- CaC$_{12}$ (space group P6/mmm): rev-vdW-DF2 near-Fermi-level density of states (DOS, window half-width ≈ 0.4 eV) 0.185 states/eV per atom
- RuRhAl2 (space group Fm-3m): MACE-MPA-0 (machine-learned potential) heat of formation -0.93 eV atom⁻¹
- MgB(11$\bar{2}$0) surface (space group R$\bar{3}$m), 4.7 Å film: r2SCAN average nearest-neighbor distance 2.037 angstrom, height difference between the highest and lowest nuclei in the film 3.564 angstrom, separation of the closest pair of atoms 1.621 angstrom
- Ni$_{3}$PtAg$_{5}$ (space group Imm2): EAM (force field) polycrystalline transverse sound velocity 1.927 km/s, Debye temperature (elastic) 261.8 K